Calculated properties

HSE06+BSE run on NaScS₂ (space group P6₃/mmc, no. 194) finished: ground-state direct-exciton binding energy = 0.380 eV, BSE refractive index at 589 nm = 2.743
r2SCAN run on Y4CNS2 (space group P2/m), +0.8% biaxial strain in the (001) plane finished: calculated VBM–CBM gap = 0.0 eV